Simulation summary

r²SCAN run on PdZrSb (space group #62) finished: electronic density of states near the Fermi level (within about 0.4 eV) = 0.469 states/eV per atom
HSE12s run on In7Ag4Au (space group #38), neutral Au-on-In antisite defect (10-fold site), simulation box of 24 atoms finished: electronic density of states near the Fermi level (within about 0.4 eV) = 0.328 states/eV per atom
r2SCAN+D3(BJ) run on HfTiBr6 (space group P-31m) (remark: doubtful: the run may have ended in a false, metastable or unconverged electronic or spin state) finished: electronic density of states near the Fermi level (within about 0.4 eV) = 0.412 states/eV per atom, electron spin polarization in an energy window around E_F = 68.61 %, maximum spin magnetic moment on a single atom = 0.934 Bohr magnetons
r2SCAN+D3(BJ) run on Ge7Si3C4 (space group #8) finished: electronic density of states near the Fermi level (within about 0.4 eV) = 0.141 states/eV per atom